Calculations on rhombohedral CdIn2SiO6 (R3) with HSE06 yield a V/N of 11.4 Å^3/atom.

Calculations on Mg3NSb (Pm-3m) with PBEsol0 yield a V/N of 16.0 Å^3/atom.

Calculations on Sc2SbTe (P-6m2) with r2SCAN yield a (ρλ)_ab of 27.45 10⁻¹⁶ Ω m² and an out-of-plane (c-axis) ρλ product of 16.39 10⁻¹⁶ Ω m².

Calculations on monoclinic AlAsSe3 (C2/m) with MACE-MPA-0+D3(BJ) (machine-learned potential) yield a Hill-averaged shear modulus G_H of 10.17 GPa, a Hill-averaged Young's modulus of 26.69 GPa and a ν_VRH of 0.312.